Simulation summary

| Formula | System | Method | Remark | Phonon frequency at 50% thermal conductivity accumulation [THz] | MFP at the 50% point of the phonon thermal conductivity accumulation function [nm] |
|---|---|---|---|---|---|
| baddeleyite-type hafnia | iron at an interstitial site, within the relaxation time approximation at 300 K, 1 × 10^20 defects per cm^3, each with charge +2 and 2 unpaired electrons, no scattering by free carriers | r2SCAN + T-matrix and Boltzmann transport | this method missed its lab check on dopants that give free carriers; the defect's scattering is probably a little low; leaves out scattering by the defect's spin or reorientation; the host's anharmonic force constants fit less well than usual | 2.1 | 41 |